First-principles data

monoclinic BiCuO3 (space group P21/c, #14), (001) facet, 8.4 Å film by HSE06 -> surface energy per unit area 0.3 J/m2
tetragonal GaZnNb (space group P4/nmm, #129), (100) facet, 3.7 Å film by r2SCAN -> surface energy per unit area 1.9 J/m2
Ag5Al2 (space group I4/mmm), (110) surface, 10.8 Å film by r2SCAN -> surface energy per unit area 1.0 J/m2
hexagonal SnAu2Ba2As (space group P-6m2, #187), (11-20) facet, 9.2 Å film by r2SCAN+SOC (remark: doubtful: it includes the strain energy of another functional's geometry) -> surface energy per unit area 0.7 J/m2
orthorhombic SnV5 (space group Cmmm, #65), (100) facet, 4.3 Å film by LDA (remark: doubtful: it includes the strain energy of another functional's geometry) -> surface energy per unit area 2.3 J/m2
tetragonal Pt4BaB4 (space group I4/m, #87), (001) facet, 5.3 Å film by HISS (remark: doubtful: it includes the strain energy of another functional's geometry) -> surface energy per unit area 1.4 J/m2
Ni3In (space group Pm-3m), (311) surface, 4.4 Å film by r2SCAN (remark: doubtful) -> surface energy per unit area 1.6 J/m2
CoCu4Al5 (space group C2/m), (010) surface, 8.0 Å film by HSE06 (remark: doubtful: it includes the strain energy of another functional's geometry) -> surface energy per unit area 1.6 J/m2